First-principles data

Formula & Case & Functional & Remark & Bond length C-H [Å] \\
\hline
amorphous SiO$_{2}$ bearing 4.1 silicon-bound CH$_{3}$ groups per square nanometer & surface C atom (bonded to 4 H; 2.3 Å below the adsorbate-free surface's top heavy atom) beside reacted atomic H (turned into CH4 (with CH3 from the slab, with no bond to the surface)), coverage 0.69 per nm² & r²SCAN+rVV10 & one small patch, and a learned potential made the glass; other products may be lower & 1.09 \\